Q: What does r2SCAN+rVV10//rev-vdW-DF2 give for the reaction CH2CHCHCHCHCHCC* + O* → CHCHCHCHCHCHCC* + OH* on Cu(111) (remark: the same calculation in rev-vdW-DF2 missed its lab check)?
A: The reaction barrier referenced to the separately adsorbed reactants is 0.80 eV.

Task: estimate the PBEsol on r2SCAN geometries result for Ru_i in amorphous Ta2N (relaxed from the largest voids, site-averaged) (remark: the same calculation in r2SCAN missed its lab check; a learned potential made the glass; other atoms move most in some hops; the glass settled further at some sites; single hops understate the barrier to diffusion).
Answer: min Em (single hop) 1.61 eV and transition-state solution energy for the easiest hop, relative to bulk ruthenium 1.66 eV